First-principles data

Calculations on the band of the O-C stretch of CH3 bonded to O (mixed with the Si-O stretch of O bonded to Hf and Si; 2 modes per cell) at the reacting site after the step O-H* + O-Hf(OMe)3* → (O)2Hf(OMe)2* + MeOH (earlier: Hf(OMe)4 monomer binds at O-H and loses OMe as MeOH) on a-SiO2 with 4.1 surface OH sites per nm² (supercell cross-section 1.5 nm²) with r2SCAN+rVV10 (remark: not checked against measurements; one small patch, and a learned potential made the glass; the product may have lower forms) yield an infrared intensity (per cell, field normal to the surface) of 500 km/mol.